Calculated properties

Calculations on a neutral Sb atom on N's site in 2×2 Ga adatom structure of clean GaN(0001) (1.05 nm² cell) with r2SCAN+rVV10 (remark: a structure isn't fully relaxed; includes a rearrangement of the surface; its electronic state is in doubt) yield a net Bader charge on the Sb atom in the second atomic layer of -0.41 e.

With r2SCAN+rVV10, we obtain for substitutional Sb on the Zn site (Sb(Zn)) in ZnMgSe₂ (space group P-4m2, No. 115) (an ordered alloy) a Bader charge of the Sb atom in charge state +2 of 1.09 e, a Bader charge of the Sb atom in charge state +1 of 1.03 e, a Bader charge of the Sb atom in charge state 0 of 0.66 e and a Bader charge of the Sb atom in charge state -1 of 0.19 e.